DFT results

DFT-HSE06 run on cubic diamond (C), Fe_C defect, charge +1, spin 1/2, about D2d symmetry, nucleus: C with 4 C at 1.51 to 1.55 Å, 2.56 Å from the atom with the most spin, mean of 8 alike finished: smallest-magnitude principal value of the ¹³C hyperfine tensor = 3.57 MHz, principal ¹³C hyperfine coupling constant of intermediate magnitude = 3.74 MHz, ¹³C hyperfine principal value Azz (largest in magnitude) = 7.77 MHz, core contribution to A_iso(¹³C) = -0.25 MHz
DFT-HSE06 run on 4H-SiC (space group P63mc), Os on Si's site, 4H polytype, charge +2, spin 1, on the quasi-cubic site of Si, about C3v symmetry, nucleus: C with 1 Os at 1.94 Å and 3 Si at 1.94 Å, 1.94 Å from the atom with the most spin finished: smallest-magnitude principal value of the ¹³C hyperfine tensor = -8.14 MHz, principal ¹³C hyperfine coupling constant of intermediate magnitude = -8.14 MHz, ¹³C hyperfine principal value Azz (largest in magnitude) = -15.4 MHz, core contribution to A_iso(¹³C) = -3.75 MHz